First-principles data

Calculations on Na2CoTeO6 (space group Cc) with r2SCAN+U yield a VB1–VB2 splitting in the spin channel of the VBM of 0.01 eV.
With r2SCAN+U+rVV10, we obtain for Cs2AgCrCl6 (space group P-3m1) a VB1–VB2 splitting in the spin channel of the VBM of 0.00 eV.
Calculations on epidote (Ca2FeAl2Si3O12(OH)) with r2SCAN+U yield a VB1–VB2 splitting in the spin channel of the VBM of 0.13 eV.
Calculations on Sr2AgPuO6 (space group C2/m) with DFT-r2SCAN yield a VB1–VB2 splitting in the spin channel of the VBM of 0.14 eV.
Calculations on K3CuPd2F9 (space group C2/m) with DFT-r2SCAN yield a VB1–VB2 splitting in the spin channel of the VBM of 0.08 eV.
Calculations on WICl3 (space group C2/m) with r2SCAN+U+rVV10 yield a VB1–VB2 splitting in the spin channel of the VBM of 0.02 eV.
Calculations on Ba3U2P2O5 (space group I4/mmm) with DFT-r2SCAN yield a VB1–VB2 splitting in the spin channel of the VBM of 0.00 eV.
With DFT-r2SCAN, we obtain for Sc3MoN4 (space group P2/c) a VB1–VB2 splitting in the spin channel of the VBM of 0.13 eV.
Calculations on FeSiP3O11 (space group R-3c) with r2SCAN+U yield a VB1–VB2 splitting in the spin channel of the VBM of 0.00 eV.
Calculations on CaCoCmO4 (space group I4mm) with r2SCAN+U yield a VB1–VB2 splitting in the spin channel of the VBM of 0.00 eV.
With r2SCAN+U+rVV10, we obtain for Rb3Mn2Br4Cl3 (space group Immm) a VB1–VB2 splitting in the spin channel of the VBM of 0.00 eV.
Calculations on In2GaPuI6 (space group R3) with r2SCAN+rVV10 yield a VB1–VB2 splitting in the spin channel of the VBM of 0.08 eV.
Calculations on BaMoO3 (space group C2221) with r2SCAN+U yield a VB1–VB2 splitting in the spin channel of the VBM of 0.00 eV.
Calculations on FeSc2S4 (space group Fd-3m) with DFT-r2SCAN yield a VB1–VB2 splitting in the spin channel of the VBM of 0.13 eV.
With DFT-r2SCAN, we obtain for KAg3Mn(CN)6 (space group P312) a VB1–VB2 splitting in the spin channel of the VBM of 0.00 eV.
With r2SCAN+U, we obtain for Ca3Co2Si4O14 (space group Cm) a VB1–VB2 splitting in the spin channel of the VBM of 0.01 eV.
Calculations on Mn(C3H6O)2(SCN)2 (space group P-1) with r2SCAN+rVV10 yield a VB1–VB2 splitting in the spin channel of the VBM of 0.42 eV.
With r2SCAN+U+rVV10, we obtain for NaIn2CrCl6 (space group P21/c) a VB1–VB2 splitting in the spin channel of the VBM of 0.00 eV.
With r2SCAN+rVV10, we obtain for In2GaPuBr6 (space group R3) a VB1–VB2 splitting in the spin channel of the VBM of 0.08 eV and an absolute VBM↑–VBM↓ separation of 0.50 eV.
Calculations on Eu5(BO3)3F (space group Pnma) with DFT-r2SCAN yield a VB1–VB2 splitting in the spin channel of the VBM of 0.00 eV.
With DFT-r2SCAN, we obtain for Rb3Ag2MgF9 (space group P-3m1) a VB1–VB2 splitting in the spin channel of the VBM of 0.11 eV.
Calculations on LiFeGe2O6 (space group C2/c) with r2SCAN+U yield a VB1–VB2 splitting in the spin channel of the VBM of 0.09 eV.
Calculations on RbCdPdF6 (space group Imma) with DFT-r2SCAN yield a VB1–VB2 splitting in the spin channel of the VBM of 0.00 eV.
Calculations on Ba4CaCu2V4F28 (space group C2) with r2SCAN+U yield a VB1–VB2 splitting in the spin channel of the VBM of 0.01 eV and an absolute VBM↑–VBM↓ separation of 1.48 eV.